First-principles data

LC-ωPBE-D3(BJ)/SMD//B3LYP-D4 gives aqueous-phase rupture of the Si–O linkage in Si(OSiH₃)₂(OH)-OH, a cluster mimicking SiO₂, by HF₂⁻ in the presence of NH₄⁺ (3 further explicit waters, etchant at 1 mol/L, its parts already together, associative path) (remark: this method missed its lab check; the change with temperature is unreliable) a log10 of the Eyring rate per bond in s⁻¹ (80 °C, 1 mol/L of preassociated etchant) of 2.5.